Computed values

[PBE0-D3(BJ)] gas-phase reaction ScCp2(SiMe3) → ScCp2 + SiMe3: reactant Sc-Si distance to the leaving group = 2.746 Å, sum of Wiberg-Mayer bond orders to the leaving ligand = 0.72, relaxed force constant of the breaking bond = 92 N/m, net charge on the dissociating ligand in the undissociated reactant from Bader analysis = -0.54 e, bond snapping energy (electronic, unrelaxed fragments) = 245 kJ mol⁻¹